First-principles data

According to r2SCAN on r2SCAN+rVV10 geometries, a free-standing (011) film of 8 cation layers cut from polar orthorhombic (Pca21) HfO2 (polar axis c, with 1 HCl taken up on each face per 37 Å² cell) (remark: not checked against measurements; includes the effect of the field from its faces' net charge; the bare film is only metastable; it may have no barrier to the lower form; only metastable) has a reaction energy per HCl taken up by the bare film (negative if exothermic) of -2.382 eV.
According to r2SCAN+rVV10, a Pca2_1 ZrO2 (011) slab in vacuum (8 cation layers) (c as the polar axis, uptake of 3 HCl per surface in a 38 Å² cell) (remark: not checked against measurements; includes the effect of the field from its faces' net charge; the bare film is only metastable; it may have no barrier to the lower form; only metastable) has a reaction energy per HCl taken up by the bare film (negative if exothermic) of -1.606 eV.
According to PBEsol on r2SCAN+rVV10 geometries, a free-standing (111) film of 5 cation layers cut from non-polar orthorhombic (Pbcn) Hf0.5Zr0.5O2 (indexed on a 4.9 × 5.7 × 5.2 Å cell, Hf and Zr in alternate planes, with 4 H2O taken up on each face per 48 Å² cell) (remark: the same calculation in r2SCAN+rVV10 missed its lab check; the bare film is only metastable) has a reaction energy per H2O taken up by the bare film (negative if exothermic) of -1.286 eV.